Calculated properties

The (100) face of Nb<sub>6</sub>WRh (I4/mmm, #139) (film 4.6 angstroms in thickness) was studied in PBEsol, where its DOS near E<sub>F</sub> (about ±0.2 eV) equals 1.364 states/eV per atom.
The (001) face of MgZrSb (I4/mmm, #139) (film 14.7 angstroms in thickness) was studied in MS-B86bl, where its DOS near E<sub>F</sub> (about ±0.2 eV) equals 0.500 states/eV per atom.
The (110) face of MgZrPtAg (F-43m, #216) (film 4.6 angstroms in thickness) was studied in LDA, where its DOS near E<sub>F</sub> (about ±0.2 eV) equals 0.871 states/eV per atom.
The (001) face of PdNi (C2/m, #12) (film 13.0 angstroms in thickness) was studied in PBEsol, where its DOS near E<sub>F</sub> (about ±0.2 eV) equals 1.569 states/eV per atom, its spin polarisation in the vicinity of the Fermi level equals -75.58 % and its maximum local spin moment equals 0.829 μ_B.